PET-MAD-S 1.6 (machine-learned potential) gives a (10-10) slab of δ′-NbN in P63/mmc (5.2 Å film) a surface energy of 2.2 J/m2.